{"compound": "electron-impact ion-pair formation from gas-phase HNC giving C⁺ and NH⁻", "system": "parent molecule: hydrogen isocyanide", "method": "r2SCAN-D4//ωB97X-D3(BJ)", "remark": "not checked against measurements", "minimum energy thermochemically required for the reaction at 0 K [eV]": 20.21}
{"compound": "bare Al(111) surface", "system": "surface Al atom (bonded to 6 Al, and to Cl of the adsorbate; 0.3 Å above the adsorbate-free surface's top heavy atom) beside the adsorbed product of the step MoO2Cl2 → MoO2Cl* + Cl*, θ = 0.91 nm⁻²", "method": "r2SCAN on r2SCAN+rVV10 geometries", "remark": "not fully relaxed in its magnetic state; the product may have lower forms", "Al Bader charge (ground state) [e]": 0.77, "atoms-in-molecules (AIM) charge on Al with the core vacancy present and its charge counted [e]": -0.41}
{"compound": "O-precovered Ru(0001) (0.25 ML, hcp sites, 2×2)", "system": "O atom (bonded to C and Hf, and to Ru of the surface; one of 2 alike) of intact adsorbed Hf(OMe)4, θ = 0.99 nm⁻²", "method": "PBEsol ΔSCF on r2SCAN+rVV10 geometries", "remark": "not checked against measurements", "core-level O 1s binding-energy shift (relative to O bonded to C and Hf in gaseous Hf(OMe)4, after adding the adsorbate-free surface's work function) [eV]": -0.66}
{"compound": "rutile TiO2", "system": "(101) film strained 50% of the way to the lattice of SnO2, space group P1, the ideal rutile cell's axes, single domain at 0 K and fixed strain", "method": "LDA", "remark": "the same calculation in r2SCAN+rVV10 missed its lab check; its symmetry isn't settled; undoped rutile TiO2 comes out much too soft", "out-of-plane differential permittivity averaged over fields from −1 to +1 MV/cm": 330, "out-of-plane induced polarization at 1 MV/cm (stiffer sense) [μC cm⁻²]": 29.17, "energy-storage density W at 1 MV/cm normal to the film in the stiffer sense [J/cm³]": 9.24}